Calculated properties

When a free-standing (100) slab of tetragonal (P42/nmc) HfO₂ with 8 cation layers (indexed using lattice parameters 3.6, 3.6 and 5.2 Å, applied biaxial strain of +1.5%, nothing adsorbed) is calculated with PBEsol on r²SCAN+rVV10 geometries (remark: not checked against measurements; the film left that phase as it relaxed, and what it became depends on the search), the surface excess energy per unit area, averaged over both sides and referenced to the equally strained crystal is 1.227 J/m^2, the relative energy (unstrained monoclinic P21/c bulk taken as zero) is 511.6 meV per cation and the absolute difference in E_vac between the top and bottom surfaces is 0.00 eV.
We ran r²SCAN+rVV10 on a free-standing (101) film of 8 cation layers cut from polar orthorhombic (Pca21) ZrO2 (polar axis c, with 3 × (O added as a peroxide) on each face per 37 Å² cell) (remark: not checked against measurements; includes the effect of the field from its faces' net charge) and found that its surface excess energy per unit area relative to the parent crystal and gaseous O₂ at 0 K, averaged over both sides is 2.347 J/m^2, its E_form from bulk monoclinic P21/c and free molecular O₂ at 0 K is 713.8 meV per cation and its ΔE per O added as peroxide (from bare film + O₂, ΔE < 0 favourable) is 0.158 eV.
When a free-standing (001) slab of polar orthorhombic (Pca21) Hf₀.₅Zr₀.₅O₂ with 6 cation layers (polar axis along c, alternating Hf/Zr layers, uptake of 2 H₂O per 26 Å² on each face, face polarity labels taken from the as-cut slab) is calculated with r²SCAN+rVV10 (remark: not checked against measurements; the film left that phase as it relaxed, and what it became depends on the search), the surface excess energy per unit area relative to the parent crystal and gaseous H₂O at 0 K, averaged over both sides is -0.088 J/m^2 and the E_form from bulk monoclinic P21/c and free molecular H₂O at 0 K is 15.1 meV per cation.